First-principles data

LDA run on LiYAuAl (space group F-43m) finished: C44 = 59.31 GPa, polycrystalline Poisson's ratio ν (Hill average) = 0.284, longitudinal sound velocity vl (polycrystalline) = 4.603 km/s, shear sound speed (polycrystalline) = 2.526 km/s, ΘD (elastic) = 322.5 K
r²SCAN+SOC run on Fr6Te2SeS (space group P3) finished: volume = 50.2 Å3/atom
HSE06 run on HfPt2Ag (space group I4/mmm) finished: ΘD (elastic) = 296.8 K
PBEsol run on Ti4InN2S (space group P-6m2) finished: heat of formation = -1.50 eV/atom
r2SCAN run on IrIn2 (space group C2/m), +4.5% biaxial strain in the (001) plane finished: density of states within about 0.2 eV of the Fermi energy = 0.456 states/eV per atom, strain energy = 22.16 meV per atom, mean in-plane stress (negative in compression) = 3.500 GPa
PBEsol run on Ca4PCl5 (space group C2/m), -1% uniaxial strain along [100] finished: calculated Eg (direct) = 1.856 eV
PBEsol run on Ra4AsP3H4 (space group R3m) finished: hole eff. mass (directional harmonic avg.) = 0.286 mₑ, G_VRH = 16.39 GPa, VRH Young's modulus = 41.93 GPa, C11 = 60.57 GPa, C12 = 22.79 GPa, C13 = 21.84 GPa
r2SCAN run on K2SrSiO4 (space group I-42m) finished: volume = 16.8 Å3/atom
HSEsol run on Mn2CuGe (space group P4/mmm) (remark: doubtful: it relaxed to a cell whose proportions differ from the given one's by over 8%) finished: volume = 14.7 Å3/atom
PBEsol run on VPdSb (space group F-43m), at 2.5 GPa finished: density of states within about 0.2 eV of the Fermi energy = 1.135 states/eV per atom, Fermi-surface average of vF = 1.330 10⁵ m/s, spin polarization around the Fermi energy = 98.70 %, highest spin magnetic moment among all atomic sites = 1.888 Bohr magnetons
HSE06 run on NaBiSeTe (space group R3m) finished: volume = 29.8 Å3/atom
LDA run on CsNaMg2SbAs (space group Imm2) finished: calculated VBM–CBM gap = 0.82 eV
r2SCAN run on LuInSe2 (space group R3m), +1% biaxial strain in the (0001) plane finished: calculated Eg (direct) = 1.957 eV
HSE06 run on TiNbSnC (space group P63mc), on the lattice of TiNbGaC finished: density of states within about 0.2 eV of the Fermi energy = 0.377 states/eV per atom
LDA run on PbSi6C (space group P-42m) finished: calculated VBM–CBM gap = 0.00 eV
HSE06 run on Ba4LiZn (space group P4/mmm) finished: C33 = 19.12 GPa, C44 = 8.85 GPa, polycrystalline Poisson's ratio ν (Hill average) = 0.228, longitudinal sound velocity vl (polycrystalline) = 2.408 km/s, shear sound speed (polycrystalline) = 1.429 km/s, ΘD (elastic) = 129.6 K
HSE06+D3 run on SeOF2 (space group P2_1/m), at 2 GPa finished: lowest zone-center optical phonon frequency (negative if imaginary) = 67.70 cm⁻¹
PBEsol run on SrMgPd2 (space group R-3m) finished: density of states within about 0.2 eV of the Fermi energy = 0.425 states/eV per atom, Fermi-surface average of vF = 5.587 10⁵ m/s, G_VRH = 26.09 GPa, VRH Young's modulus = 65.96 GPa, C11 = 103.4 GPa, C12 = 36.67 GPa
HSE06 run on Ag3BiTe4 (space group I4/mmm), on the lattice of In3BiTe4 finished: calculated VBM–CBM gap = 0.00 eV
BEEF-vdW run on Al5Sb3As2 (space group Cm), +1.5% biaxial strain in the (001) plane finished: volume = 28.2 Å3/atom
rev-vdW-DF2 run on TaNi3 (space group Pm-3n) finished: density of states within about 0.2 eV of the Fermi energy = 0.897 states/eV per atom
r²SCANh run on AgAuS (space group P21/m), -2% biaxial strain in the (100) plane finished: calculated Eg (direct) = 0.969 eV
HSE06 run on Ag4RhCu (space group I422), on the lattice of Mg4RhCu finished: calculated VBM–CBM gap = 0.00 eV
BEEF-vdW run on B2Al4N5P (space group P3m1) finished: heat of formation = -0.69 eV/atom